Calculated properties

Crystal  Symmetry  System  Functional  Result
orthorhombic Ga2InSbAs2  Imm2  -  AM05  computed bandgap 0.00 eV
tetragonal V-Ni compound VNi3  I4/mmm  lattice fixed to that of TaNi3  LAK  ⟨vF⟩ 2.877 10⁵ m/s; spin polarization P close to the Fermi level 14.07 %; maximum local spin moment 0.451 Bohr magnetons